Calculated properties

crystal; symmetry; case; functional; remark; result
amorphous In-Ga-Zn oxide (In:Ga:Zn = 10:1:1); -; "O atom (bonded to 2 In and 1 Zn; 3.03 Å from the defect) at an O vacancy holding two H (charge +2; as one H on metal and a hydroxyl; the missing O was bonded to 2 In, 1 Ga and 1 Zn; nearest metals In at 2.1 Å, Zn at 2.2 Å, In at 2.2 Å, Ga at 2.4 Å and Ga at 3.7 Å)"; DFT-r2SCAN; "not checked against measurements; a learned potential made the glass; without the cell's charged background, about 0.2 eV higher per unit of positive charge; with the core hole its sign may differ"; "O 1s XPS binding energy shift (initial-state approximation) referenced to the mean of all O sites in the defect-free film -0.30 eV; initial-state contribution to the O 1s binding energy shift, referenced to the same atom with no defect present -0.01 eV"
C; #227; As_C–O_C complex, lowest-energy configuration for each charge state; DD-r2SCAN; the pair may not be bound; "lowest principal value of the elastic dipole tensor for q = +2, E_F = E_VBM (positive = expansive) 24.3 eV; elastic dipole tensor, middle principal component, q = +2, E_F at VBM, positive if the defect expands the lattice 36.2 eV; maximum principal elastic dipole, charge +2, E_F − E_VBM = 0 (positive for expansion) 56.3 eV"